Simulation summary

## BaSrZr2O6 (Pmm2), +2.4% uniaxial strain along [001]
DFT-LDA results
lattice parameter a: 4.100 Å
lattice parameter b: 8.193 Å
unit-cell edge length c: 4.245 Å
density: 5.863 g/cm³
average distance from each atom to its closest neighbor: 2.178 Å
shortest Zr–X distance (X in the first shell): 2.025 Å

## BaFe2P2O8 (P-1), +1.6% uniaxial strain along [010]
r²SCAN results
lattice parameter a: 4.791 Å
lattice parameter b: 4.874 Å
unit-cell edge length c: 8.394 Å
density: 4.580 g/cm³
average distance from each atom to its closest neighbor: 1.717 Å
shortest Ba–X distance (X in the first shell): 2.833 Å